| crystal | system | functional | remark | vertical ionization energy [eV] | adiabatic IE [eV] |
|---|---|---|---|---|---|
| gaseous Ta(NtBu)(NEt2)3 | name: (tert-butylimido)tris(diethylamido)tantalum (TBTDET) | r²SCAN-D4//ωB97X-D3(BJ) | not checked against measurements | 6.58 | 6.51 |